Calculated properties

Formula  Symmetry  Method  Cell volume per atom [Å³ per atom]
ordered Mg0.6Zn0.4O  #166  rigid-ion Morse (force field)  9.3